{"compound": "barium aluminum protactinium oxide (Ba2AlPaO6)", "space_group": "Fm-3m, No. 225", "method": "r2SCAN", "calculated band gap [eV]": 3.57}
{"compound": "RbSb2Se4", "space_group": "P-1, No. 2", "method": "r2SCAN+rVV10", "density [g/cm³]": 5.12, "energy above competing phases [meV/atom]": -15, "cohesive energy [eV/atom]": 3.05}
{"compound": "CdCN2", "space_group": "R-3m, No. 166", "method": "r2SCAN+rVV10", "calculated least direct gap [eV]": 2.75}
{"compound": "potassium copper zirconium sulfide (KCuZr2S4)", "space_group": "R-3m, No. 166", "method": "r2SCAN", "volume [Å³ per atom]": 19.6}
{"compound": "CaH(NH2)", "space_group": "Pnma", "method": "r2SCAN", "formation energy [eV per atom]": -0.61}
{"compound": "intermetallic Hf3Co2CuSn3", "space_group": "P3m1, No. 156", "method": "r2SCAN", "volume [Å³ per atom]": 19.0}
{"compound": "BeCrO4", "space_group": "I-4", "method": "r2SCAN", "density [g/cm³]": 2.34, "energy above competing phases [meV/atom]": -22, "cohesive energy [eV/atom]": 5.22}
{"compound": "potassium magnesium beryllium fluoride (KMgBe3F9)", "space_group": "R3, No. 146", "method": "r2SCAN", "density [g/cm³]": 2.20, "energy above competing phases [meV/atom]": 12, "cohesive energy [eV/atom]": 5.11}
{"compound": "manganese rhodium hydride (MnRhH2)", "space_group": "P4/mmm, No. 123", "method": "r2SCAN", "formation energy [eV per atom]": -0.22}
{"compound": "NaLiSiF6", "space_group": "P321, No. 150", "method": "r2SCAN", "net magnetic moment [μB per atom]": 0.00}
{"compound": "CsLi2AsS4", "space_group": "I-42m, No. 121", "method": "r2SCAN", "net magnetic moment [μB per atom]": 0.00}
{"compound": "titanium niobium selenide (TiNbSe2)", "space_group": "P-3m1, No. 164", "method": "r2SCAN", "density [g/cm³]": 7.12, "energy above competing phases [meV/atom]": 148, "cohesive energy [eV/atom]": 5.00, "states at Fermi level [per eV per atom]": 0.66}